Calculated properties

r2SCAN gives KS2Sb (C2/c, no. 15) a shear elastic modulus of 9 GPa and an E of 24 GPa.

r2SCAN predicts that Fe2Mn13 (P-1, no. 2) has a shear elastic modulus of 60 GPa and an E of 146 GPa.

r2SCAN predicts that AlFeHf (Amm2, no. 38) has a shear elastic modulus of 88 GPa and an E of 216 GPa.

r2SCAN+U gives Al4O9V2 (P-3c1, no. 165) a shear elastic modulus of 128 GPa and an E of 328 GPa.

r2SCAN gives KMo3Te3 (P63/m, no. 176) a shear elastic modulus of 19 GPa and an E of 46 GPa.

r2SCAN+U gives Ba2Cu2La2O11Ti2 (P4/mmm, no. 123) a shear elastic modulus of 83 GPa and an E of 209 GPa.

r2SCAN predicts that C3N2Ti8 (R-3m, no. 166) has a shear elastic modulus of 110 GPa and an E of 276 GPa.

r2SCAN+rVV10 gives sulvanite-type copper vanadium telluride a shear elastic modulus of 22.2 GPa and an E of 56 GPa.

r2SCAN gives Sc2Cr3Si4 (P41212) a shear elastic modulus of 103 GPa and an E of 235 GPa.

r2SCAN+U predicts that orthorhombic yttrium orthoferrite (Pnma, no. 62) has a shear elastic modulus of 91 GPa and an E of 236 GPa.

r2SCAN predicts that CsCl-type IrY has a shear elastic modulus of 46 GPa and an E of 124 GPa.

r2SCAN predicts that barylite-1O (BaBe2O7Si2) has a shear elastic modulus of 70 GPa and an E of 168 GPa.

r2SCAN gives Ge3Ti4V (P-31m, no. 162) a shear elastic modulus of 86 GPa and an E of 215 GPa.

r2SCAN gives BaO8P2Ti (P-3m1, no. 164) a shear elastic modulus of 40 GPa and an E of 103 GPa.

r2SCAN gives YCo2Si (Pnma) a shear elastic modulus of 54 GPa and an E of 141 GPa.

r2SCAN predicts that CaCu5-type Ni5Y has a shear elastic modulus of 79 GPa and an E of 204 GPa.

r2SCAN gives GaNbZr (P63/mmc, no. 194) a shear elastic modulus of 72 GPa and an E of 186 GPa.

r2SCAN gives Hf5AuSn3 (P63/mcm) (no spin) a shear elastic modulus of 62.9 GPa and an E of 162 GPa.

r2SCAN predicts that NiOZr3 (Cmcm, no. 63) has a shear elastic modulus of 76 GPa and an E of 196 GPa.

r2SCAN predicts that CuAu-type NiPt has a shear elastic modulus of 100 GPa and an E of 263 GPa.

r2SCAN gives Al3NaO11Si3 (Cc, no. 9) a shear elastic modulus of 31 GPa and an E of 80 GPa.

r2SCAN predicts that Be2N2Sr (I4/mcm, no. 140) has a shear elastic modulus of 75 GPa and an E of 184 GPa.

r2SCAN gives Be17Ca12O29 (F-43m, no. 216) a shear elastic modulus of 66 GPa and an E of 166 GPa.

r2SCAN+U predicts that Ag3O12V4 (C2, no. 5) has a shear elastic modulus of 15 GPa and an E of 42 GPa.